We ran HSE on interstitial O near the interface of amorphous La2O3 on amorphous SiO2 (1.8 Å into the amorphous La2O3 from interface 1, bonded to 4 La at charge +2, bonded to 4 La at charge -2) (remark: one site in one model; the defect moves or rebonds away from this site; not converged with the cell's size; its depth differs with its charge; this method missed its lab check) and found that its +2/0 CTL referenced to the VBM of amorphous La₂O₃ is 1.34 eV, its trap level (+2/0) below EC of a-La₂O₃ is 3.39 eV, its +2/0 CTL referenced to the VBM of amorphous SiO₂ is 3.42 eV and its trap level (+2/0) below EC of a-SiO₂ is 4.05 eV.
We ran HISS on O vacancy with added H near the amorphous La₂O₃/amorphous HfO₂ interface (0.5 Å into the amorphous HfO2 from interface 1) (remark: one site in one model; a metastable level in HSE06; the glass itself may hold the carrier; the same calculation in HSE06 missed its lab check) and found that its +1/0 CTL referenced to the VBM of amorphous La₂O₃ is 4.92 eV and its 0/-1 CTL referenced to the VBM of amorphous La₂O₃ is 4.76 eV.